Calculated properties

w-AlN, C–C defect pair (C_{N}–C_{N}), charge +3, spin 1/2, about Cs symmetry, nucleus: N with 4 Al at 1.85 to 1.90 Å, 3.33 Å from the atom with the most spin
functional: HSE06
¹⁴N A-tensor eigenvalue of smallest magnitude: 3.21 MHz
principal component of A(¹⁴N) with the second-largest magnitude: 3.27 MHz
largest-magnitude principal value of the ¹⁴N hyperfine tensor: 7.20 MHz
core-polarization contribution to the ¹⁴N isotropic hyperfine coupling constant: -1.18 MHz